Calculated properties

Ti2MoCu (space group Fm-3m); EAM (force field) (remark: without LO-TO splitting); highest-frequency Γ mode without LO–TO splitting: 240 cm^-1
Ni2AuCuSn4 (space group P-3m1); DFT-PBEsol (remark: without LO-TO splitting); highest-frequency Γ mode without LO–TO splitting: 241 cm^-1
monoclinic Sn3Cu7 (space group C2/m); MACE-MPA-0 (machine-learned potential) (remark: without LO-TO splitting); highest-frequency Γ mode without LO–TO splitting: 182 cm^-1
hexagonal ScYCS (space group P6_3mc); DFT-HSE06 (remark: without LO-TO splitting); highest-frequency Γ mode without LO–TO splitting: 599 cm^-1